| Compound | Symmetry | Method | Remark | Formation enthalpy [eV/atom] |
|---|---|---|---|---|
| Ti4C3N | P4/mmm | rSCAN | doubtful: it includes the strain energy of another functional's geometry | -1.28 |
| K2CaGeO4 | I-4 | BEEF-vdW | - | -2.14 |
| CuSi | Pm-3m | PBEsol | - | 0.25 |
| Mg2Cd3ZnS6 | P-4m2 | PBEsol | - | -0.93 |
| HfSnS4 | Cmmm | MACE-MPA-0 (machine-learned potential) | - | -0.83 |
| HfCoCuAl | Pmm2 | HSE06 | doubtful: it includes the strain energy of another functional's geometry | 0.06 |
| BaSrPtZn | R3m | r²SCAN+D3(BJ)-ATM | - | -0.61 |
| Ta4Ge3Sn | Pm | r2SCAN | - | 0.20 |
| CsAgC2 | P4/mmm | rev-vdW-DF2 | - | 0.34 |
| In2Al2NSb3 | R3m | GAM | - | 0.49 |
| Cd3SnS3Se | R3m | PBEsol | - | -0.52 |
| NaRhO2 | R3m | revTPSS | - | -1.09 |
| Al4InP3Se3 | Pmm2 | SCAN+rVV10 | - | -0.76 |
| PdAg4Sn | C2/m | LDA | doubtful: it includes the strain energy of another functional's geometry | -0.08 |
| Y2Pd2O5 | P42/m | SevenNet-0 (machine-learned potential) | - | -2.19 |
| LiBeP | F-43m | RPA@r²SCAN | - | -0.62 |
| LaTlS2 | R3m | vdW-DF2 | - | -1.77 |
| TiSe2 | Fd-3m | LDA | - | -1.13 |
| PbSiS2Se2 | C2 | vdW-DF-cx | doubtful: it includes the strain energy of another functional's geometry | -0.30 |
| AuIn2AsTe2 | I-4m2 | BEEF-vdW | - | -0.21 |
| Ca4GaSn | P4/mmm | HSE06 | doubtful: it includes the strain energy of another functional's geometry | -0.42 |
| FrRuF6 | R-3m | HSE06 | - | -2.27 |
| palmierite-type Sr3V2O8 | - | r2SCAN | - | -3.13 |
| Heusler MgNi2In | Fm-3m | RPA@r²SCAN | - | -0.21 |
| In2AlGaSe6 | P1 | vdW-DF2 | - | -0.70 |
| La2GaSi2 | P4/mbm | r²SCAN+SOC | - | -0.69 |
| KNaGe2H6 | Pm | PBEsol+D3(BJ) | doubtful: it includes the strain energy of another functional's geometry | -0.10 |
| AuIn2Pd2Sb | R-3m | HSE06 | doubtful: it includes the strain energy of another functional's geometry | -0.45 |
| LaCuHfS4 | Imma | PBEsol | - | -1.42 |
| Zr3NiAuCuAl3 | P-6 | SCAN | doubtful: it includes the strain energy of another functional's geometry | -0.77 |
| ScSb3Se2Te4 | R3m | r²SCAN+rVV10 | - | -0.53 |
| Sc2TaAsO8 | Cmmm | N12 | doubtful: it includes the strain energy of another functional's geometry | -2.59 |